DFT results

orthorhombic LiMg$_{2}$AlO$_{4}$ (space group No. 65)
functional: HSE06 hybrid DFT
calculated minimum vertical gap between the valence and conduction bands: 7.32 eV

orthorhombic KOH (space group No. 36)
functional: HSE06 hybrid DFT
calculated minimum vertical gap between the valence and conduction bands: 5.75 eV

tetragonal Y$_{2}$BeB$_{2}$O$_{7}$ (space group No. 113)
functional: HSE06 hybrid DFT
calculated minimum vertical gap between the valence and conduction bands: 7.16 eV
mass density: 4.61 g/cm3
signed distance to the hull of all other phases (positive above): 22 meV per atom

tetragonal SiS$_{2}$ (space group No. 122)
functional: HSE06 hybrid DFT
calculated minimum vertical gap between the valence and conduction bands: 2.72 eV